Within r²SCAN, wurtzite ZnO with Na on 4.17% of the cation sites and Al on 4.17% of the cation sites (stress-free, one quasi-random Zn44Na2Al2O48 cell, single domain) (remark: not checked against measurements) is found to have a C11 of 203 GPa, a C12 of 123 GPa, a C13 of 108 GPa, a C33 of 211 GPa and a C44 of 38 GPa. Within LDA, wurtzite Al0.75Sc0.25N with O on 6.25% of the anion sites and compensating vacancies on 2.08% of the cation sites ((0001) film at -3% biaxial strain, one quasi-random Al35Sc12N45O3 cell, single domain) (remark: not checked against measurements) is found to have a C11 of 339 GPa, a C12 of 176 GPa, a C13 of 133 GPa, a C33 of 313 GPa and a C44 of 76 GPa. wurtzite ZnO with In on 12.5% of the cation sites and compensating vacancies on 6.25% of the cation sites (stress-free, one quasi-random Zn39In6O48 cell, single domain) was studied in r²SCAN (remark: not checked against measurements), where its C11 equals 169 GPa, its C12 equals 104 GPa, its C13 equals 87 GPa, its C33 equals 153 GPa and its C44 equals 35 GPa. Within r²SCAN, w-GaN with mutually compensating cation and nitrogen vacancies (4.17% and 4.17% of the respective sublattices) (fully relaxed Ga₄₆N₄₆ supercell, single-domain) is found to have a C11 of 310 GPa, a C12 of 114 GPa, a C13 of 81 GPa, a C33 of 327 GPa and a C44 of 78 GPa.